CH₃CH(CH₃)NH₂ on Al-terminated NiAl(100)
functional: RPBE//rev-vdW-DF2
remark: the same calculation in rev-vdW-DF2 missed its lab check on binding energies
Gibbs free energy change on adsorption (harmonic) at 200 °C and 10 Pa: 0.47 eV
Gibbs free energy change on adsorption (harmonic) at 300 °C and 10 Pa: 0.73 eV
Gibbs free energy change on adsorption (harmonic) at 400 °C and 10 Pa: 0.98 eV

cyclo[C(CH2CH3)CH2CH2CH2CH] adsorbed on Al/Ru-terminated RuAl(110)
functional: rev-vdW-DF2
remark: this method missed its lab check on binding energies
Gibbs free energy change on adsorption (harmonic) at 200 °C and 10 Pa: -0.08 eV
Gibbs free energy change on adsorption (harmonic) at 300 °C and 10 Pa: 0.21 eV
Gibbs free energy change on adsorption (harmonic) at 400 °C and 10 Pa: 0.49 eV

Ti(N(CH₃)₂)2Cl₂ adsorbed at the Si/Ti-terminated (0001) facet of Ti₅Si₃
functional: r2SCAN+rVV10//rev-vdW-DF2
remark: the same calculation in rev-vdW-DF2 missed its lab check on binding energies; run without spin, with rev-vdW-DF2's change with spin added
Gibbs free energy change on adsorption (harmonic) at 200 °C and 10 Pa: -1.97 eV
Gibbs free energy change on adsorption (harmonic) at 300 °C and 10 Pa: -1.63 eV
Gibbs free energy change on adsorption (harmonic) at 400 °C and 10 Pa: -1.29 eV

CH₃NCH₂ on Al-terminated Ni₂Al₃(101̄1)
functional: rev-vdW-DF2
remark: this method missed its lab check on binding energies
Gibbs free energy change on adsorption (harmonic) at 200 °C and 10 Pa: -1.16 eV
Gibbs free energy change on adsorption (harmonic) at 300 °C and 10 Pa: -0.88 eV
Gibbs free energy change on adsorption (harmonic) at 400 °C and 10 Pa: -0.61 eV

atomic Br adsorbed on Al-terminated D023-ZrAl3(110)
functional: RPBE//rev-vdW-DF2
remark: the same calculation in rev-vdW-DF2 missed its lab check on binding energies
Gibbs free energy change on adsorption (harmonic) at 200 °C and 10 Pa: -2.24 eV
Gibbs free energy change on adsorption (harmonic) at 300 °C and 10 Pa: -2.04 eV
Gibbs free energy change on adsorption (harmonic) at 400 °C and 10 Pa: -1.83 eV

MoOI₃ on Si-terminated Mo₅Si₃(110)
functional: r2SCAN+rVV10//rev-vdW-DF2
remark: the same calculation in rev-vdW-DF2 missed its lab check on binding energies
Gibbs free energy change on adsorption (harmonic) at 200 °C and 10 Pa: -2.65 eV
Gibbs free energy change on adsorption (harmonic) at 300 °C and 10 Pa: -2.32 eV
Gibbs free energy change on adsorption (harmonic) at 400 °C and 10 Pa: -2.00 eV

P(CH₃)₃ on the Al/Cu-terminated η2-CuAl(001) surface, with a the longest and b the shortest cell axis
functional: optB88-vdW//rev-vdW-DF2
remark: the same calculation in rev-vdW-DF2 missed its lab check on binding energies
Gibbs free energy change on adsorption (harmonic) at 200 °C and 10 Pa: -0.18 eV
Gibbs free energy change on adsorption (harmonic) at 300 °C and 10 Pa: 0.06 eV
Gibbs free energy change on adsorption (harmonic) at 400 °C and 10 Pa: 0.30 eV

CH₂CCHNCH₂ adsorbed on the Al/Cu-terminated (101) surface of θ-CuAl₂
functional: rev-vdW-DF2
remark: this method missed its lab check on binding energies
Gibbs free energy change on adsorption (harmonic) at 200 °C and 10 Pa: -1.18 eV
Gibbs free energy change on adsorption (harmonic) at 300 °C and 10 Pa: -0.87 eV
Gibbs free energy change on adsorption (harmonic) at 400 °C and 10 Pa: -0.56 eV